Simulation summary

(101) V2Sn surface (space group I4/mmm), 15.2 Å film by DFT-LDA => electronic density of states near the Fermi level (within about 0.2 eV) 0.858 states/eV per atom
Ni2Sn3 (space group R-3c), (0001) surface, 10.9 Å film by EV93 => electronic density of states near the Fermi level (within about 0.2 eV) 0.641 states/eV per atom
TiRuPtAl (space group P4mm) by GGA-PBEsol => electronic density of states near the Fermi level (within about 0.2 eV) 0.543 states/eV per atom, average electron speed at the Fermi level 3.276 10⁵ m/s, shear modulus (VRH average) 85.90 GPa, VRH Young's modulus 227.7 GPa, second-order elastic constant C11 287.5 GPa, second-order elastic constant C12 203.1 GPa
Ba4Sr3Ca2 (space group C2/m), (010) surface, 13.3 Å film by vdW-DF3-opt2 => electronic density of states near the Fermi level (within about 0.2 eV) 1.467 states/eV per atom
(100) NbCoAl surface (space group Pnma), 9.0 Å film by GGA-PBEsol => electronic density of states near the Fermi level (within about 0.2 eV) 0.873 states/eV per atom
(110) RuCuAl3 surface (space group I4mm), 8.8 Å film by DFT-LDA (remark: doubtful) => electronic density of states near the Fermi level (within about 0.2 eV) 0.397 states/eV per atom
TiV2N (space group P4/nmm) by rev-vdW-DF2 => electronic density of states near the Fermi level (within about 0.2 eV) 0.796 states/eV per atom
HfTaS2Se2 (space group C2/m) by MS0 => electronic density of states near the Fermi level (within about 0.2 eV) 0.364 states/eV per atom